Task: estimate the GGA-PBEsol result for Cu₂Se₄ZnZr [I-42m, No. 121] (+4.5% shear strain between [001] and [100]) (remark: without LO-TO splitting).
Answer: highest-frequency Γ mode without LO–TO splitting 262 1/cm

Task: estimate the HSE result for H₂RbSi [C2, No. 5] (+2% biaxial strain in the (100) plane, other dimensions held).
Answer: theoretical lowest direct band-gap energy E_dir 2.978 eV

Q: What does r²SCAN give for Cd₂Hg₃Te₅ [R3m, No. 160] (-2% biaxial strain in the (0001) plane)?
A: The cell parameter a is 4.554 angstrom, the c-axis lattice parameter is 57.72 angstrom, the ρ is 7.037 g cm⁻³, the ⟨d_NN⟩ is 2.819 angstrom, the shortest center-to-vertex distance in the Te coordination polyhedron is 2.814 angstrom and the longest Te bond length in the first coordination shell is 2.837 angstrom.

Q: What does GGA-PBEsol give for Fr3CsPt2H4 [Amm2] (+3% biaxial strain in the (100) plane)?
A: The cell volume per atom is 27.1 Å³/atom.

Q: What does PBE0 give for Be₂SSe₂Zn [Cmc2₁, No. 36]?
A: The wavenumber of the lowest-lying optical phonon at the Brillouin zone centre (negative if imaginary) is 84.48 1/cm.

Task: estimate the GGA-PBEsol result for BaSr3N4Cl2 [P1].
Answer: electronic density of states near the Fermi level (within about 0.4 eV) 0.383 states/eV per atom, Voigt–Reuss–Hill shear modulus 23.54 GPa, modulus of elasticity (Hill average) 60.37 GPa, largest normal-mode wavenumber at the simulation cell's Brillouin-zone center 1297 1/cm, E_mix (ref. Sr₂N₂Cl and Ba₂N₂Cl, both C2/c) 6.741 meV per atom and Poisson's ratio (Hill) 0.282

Q: What does HSE give for FeGaInMn [Pmmm, No. 47] (-3% biaxial strain in the (010) plane)?
A: The electronic density of states near the Fermi level (within about 0.2 eV) is 0.263 states/eV per atom, the spin polarization near the Fermi level is 7.43 %, the maximum site-projected spin moment is 4.139 μ_B, the E_strain is 20.77 meV per atom and the mean in-plane stress σ_∥ (positive = tensile) is -7.196 GPa.

Task: estimate the LDA result for CdSbScTe [R3m, No. 160].
Answer: effective mass of electrons 0.45 mₑ

Q: What does MACE-MPA-0 (machine-learned potential) give for BeMg₃Se₄ [I-42m, No. 121]?
A: The Voigt–Reuss–Hill shear modulus is 23.68 GPa, the modulus of elasticity (Hill average) is 61.91 GPa, the elastic modulus C11 is 75.02 GPa, the elastic modulus C12 is 42.94 GPa, the elastic modulus C13 is 43.21 GPa and the elastic modulus C33 is 73.34 GPa.

Task: estimate the GGA-PBEsol result for Mg2Cd4S3Se3 [P2/m].
Answer: wavenumber of the lowest-lying optical phonon at the Brillouin zone centre (negative if imaginary) 43.92 1/cm

Q: What does GGA-PBEsol give for Ba₃CaS₄ [Cmmm, No. 65] (remark: without LO-TO splitting)?
A: The highest-frequency Γ mode without LO–TO splitting is 250 1/cm.

Task: estimate the GGA-PBEsol result for CdMg₅SSe₃Te₂ [Pmm2, No. 25].
Answer: largest normal-mode wavenumber at the simulation cell's Brillouin-zone center 289.6 1/cm

Q: What does r²SCAN give for Ba2ZnSeO6 [Fm-3m] (+1.2% biaxial strain in the (001) plane) (remark: without LO-TO splitting)?
A: The highest-frequency Γ mode without LO–TO splitting is 637 1/cm.

Q: What does GGA-PBEsol give for BaRu2BGe2 [P4/mmm]?
A: The product of resistivity and electron mean free path in the ab plane is 19.45 10⁻¹⁶ Ω m², the ρλ figure of merit for c-axis transport is 27.42 10⁻¹⁶ Ω m², the Poisson's ratio (Hill) is 0.206, the polycrystalline longitudinal sound velocity is 4.998 km/s, the transverse acoustic velocity v_T in polycrystalline form is 3.041 km/s and the Debye temperature from elastic wave velocities is 383.5 K.

Q: What does GGA-PBEsol give for MoN₃Y [Ama2, No. 40] (-0.75% biaxial strain in the (010) plane)?
A: The E_strain is 1.231 meV per atom and the mean in-plane stress σ_∥ (positive = tensile) is -1.828 GPa.

Q: What does r²SCAN give for CsIBr₂ (cesium dibromoiodate(I)) [R-3m, No. 166]?
A: The wavenumber of the lowest-lying optical phonon at the Brillouin zone centre (negative if imaginary) is 40.04 1/cm, the mean clamped-ion dielectric constant is 3.533, the static refractive index n(0) averaged over directions is 1.880 and the linear birefringence (e-ray index minus o-ray index) is 0.586.

Q: What does PET-MAD-S 1.6 (machine-learned potential) give for Ag2ScInS4 [I-4]?
A: The transverse acoustic velocity v_T in polycrystalline form is 1.486 km/s and the Debye temperature from elastic wave velocities is 173.1 K.

Task: estimate the r²SCAN result for AsIn₄P₂Sb [P-4m2, No. 115].
Answer: wavenumber of the lowest-lying optical phonon at the Brillouin zone centre (negative if imaginary) 41.69 1/cm, lattice thermal conductivity (κ_xx + κ_yy + κ_zz)/3 at room temperature 15.48 W/mK, lattice thermal conductivity perpendicular to the c axis at room temperature 17.20 W/mK, c-axis phonon thermal conductivity κ_ph at room temperature 12.03 W/mK and lattice thermal conductivity (κ_xx + κ_yy + κ_zz)/3 at room temperature with one isotope per element 15.54 W/mK

Q: What does WC give for CN₄Nb₃Ti₂ [P-6m2, No. 187]?
A: The electronic density of states near the Fermi level (within about 0.2 eV) is 0.526 states/eV per atom.

Q: What does rVV10 give for I₂MoO₂ [C2/c, No. 15] (at 6 GPa)?
A: The cell volume per atom is 22.6 Å³/atom.

Task: estimate the r²SCAN result for F₆H₃In₂Tl [C2/m, No. 12].
Answer: ΔE_f -1.71 eV per atom

Task: estimate the LDA result for AsCs₂F₆Rb [Fm-3m, No. 225] (+1.6% uniaxial strain along [110]).
Answer: theoretical E_g 4.25 eV

Q: What does r²SCAN give for CuMoPt [I4mm, No. 107]?
A: The cell volume per atom is 14.0 Å³/atom.

Task: estimate the HSE result for Mg₂S₃TeZn₂ [Amm2, No. 38].
Answer: compression modulus 57 GPa